Computed values

α-Cu3V2O8 [P-1], element: Cu by PBEsol+U+V (U and V by linear response) → highest PBEsol+U+V on-site magnetic moment 0.75 μ_B